First-principles data

| compound | space group | case | method | remark | result |
|---|---|---|---|---|---|
| ClSbTe | P63mc | Sb-121 Mossbauer data | r²SCAN+rVV10 | - | isomer shift against InSb (Sb) -7.63 mm/s; quadrupole coupling (Sb) 0.94 mm/s; field gradient Vzz (Sb) -2.13 ×10²¹ V/m²; field gradient's asymmetry (Sb) 0.00 |
| Cl8H2KRe | P-1 | - | r²SCAN+rVV10 shifted to the HSE06 gap | - | refractive index at 589 nm (at 12° from a) 1.50; refractive index at 589 nm (at 14° from b) 2.10; refractive index at 589 nm (at 13° from c) 2.23 |
| BaAg2CuF6 | P21/c | - | r²SCAN+U | - | electrons per atom (filled shells, F 2p) 5.8; band centre from the valence band top (filled shells, F 2p) -3.80 eV |
| In2LaPdPt | P4/nmm | - | r2SCAN | - | mean Bader charge (La) 1.66 e; mean Bader charge (Pd) -0.83 e; mean Bader charge (Pt) -1.54 e; mean Bader charge (In) 0.35 e |
| CaCuMnSe3 | P21/m | - | r2SCAN | - | magnetisation 0.37 T; spin polarisation at Fermi level 77 % |
| Ga4NiRh3 | Fmmm | - | r2SCAN | - | permittivity at 633 nm (ε1) 1.5; permittivity at 633 nm (ε2) 13 |
| Au3Ca2Mg5 | Cmc21 | - | r2SCAN | - | elastic constant (C44) 18.7 GPa; elastic constant (C55) 31.1 GPa; elastic constant (C66) 29.4 GPa |
| Ba2O6ReSr | R-3 | - | r2SCAN | - | electron mass (in the ab plane) 4.4 m_e; electron mass (along c) 1.5 m_e |
| MnNi6Sb | P-6m2 | - | r2SCAN | - | shear modulus 70.4 GPa; Young's modulus 187 GPa; Poisson ratio 0.33; density 9.18 g/cm³; hydrostatic bulk modulus 178 GPa; universal anisotropy index 0.11 |
| BaSn3Y | Cmcm | - | r2SCAN | - | permittivity at 633 nm (ε1) 3.3; permittivity at 633 nm (ε2) 14 |
| Yb2Au | Pnma | - | r2SCAN | metallic, and in good metals electrons carry most of the heat | bulk over shear modulus 3.08; longitudinal sound speed 2.50 km/s; transverse sound speed 1.19 km/s; mean sound speed 1.34 km/s; Debye temperature 134 K; minimum lattice thermal conductivity 0.31 W/(m K) |
| La2Zn2Sn | Cmmm | - | r2SCAN | - | states at the Fermi level 0.71 per eV per atom |
| Ca3Sn4Sr2 | P21/c | - | r2SCAN | - | states at the Fermi level 0.78 per eV per atom |
| Ba2Zn2Sn3 | Cmcm | - | r2SCAN | - | resistivity times mean free path along worst axis 60.9 ×10⁻¹⁶ Ω m² |
| As2O2TiY2Zn | P-4m2 | - | r2SCAN | - | volume 17 Å³/atom |
| La4P3 | I-43d | - | r²SCAN+rVV10 | - | mean Bader basin volume (La) 23.2 Å³; mean Bader basin volume (P) 29.5 Å³ |